DFT results

At the r2SCAN+rVV10 level, ScYSe<sub>3</sub> [#12] shows an average partial charge on yttrium by Bader partitioning of 1.94 e, an average partial charge on scandium by Bader partitioning of 1.81 e and an average partial charge on selenium by Bader partitioning of -1.25 e.
At the DFT (r2SCAN) level, Pd3PtAu [P21/c] shows an average partial charge on palladium by Bader partitioning of 0.09 e, an average partial charge on platinum by Bader partitioning of -0.16 e and an average partial charge on gold by Bader partitioning of -0.10 e.
At the DFT (r2SCAN) level, ZnPdIrMg [#47] shows an average partial charge on magnesium by Bader partitioning of 1.61 e, an average partial charge on iridium by Bader partitioning of -1.28 e, an average partial charge on palladium by Bader partitioning of -0.77 e and an average partial charge on zinc by Bader partitioning of 0.44 e.
According to DFT (r2SCAN), RhPt9Sn2 [P4/mmm] has an average partial charge on rhodium by Bader partitioning of 0.35 e, an average partial charge on platinum by Bader partitioning of -0.31 e and an average partial charge on tin by Bader partitioning of 1.24 e.
At the DFT (r2SCAN) level, Al<sub>4</sub>PdSc<sub>5</sub> [#123] shows an average partial charge on scandium by Bader partitioning of 1.36 e, an average partial charge on palladium by Bader partitioning of -1.76 e and an average partial charge on aluminum by Bader partitioning of -1.26 e.
At the DFT (r2SCAN) level, Al<sub>4</sub>BaSb<sub>2</sub>O<sub>12</sub> [#87] shows an average partial charge on barium by Bader partitioning of 1.69 e, an average partial charge on aluminum by Bader partitioning of 2.59 e, an average partial charge on antimony by Bader partitioning of 3.08 e and an average partial charge on oxygen by Bader partitioning of -1.52 e.
At the DFT (r2SCAN) level, ZnPdHf [#123] shows an average partial charge on hafnium by Bader partitioning of 1.43 e, an average partial charge on palladium by Bader partitioning of -1.12 e and an average partial charge on zinc by Bader partitioning of -0.31 e.
According to DFT (r2SCAN), AlCo<sub>2</sub>Fe<sub>2</sub> [#166] has an average partial charge on iron by Bader partitioning of -0.02 e, an average partial charge on cobalt by Bader partitioning of -0.86 e and an average partial charge on aluminum by Bader partitioning of 1.76 e.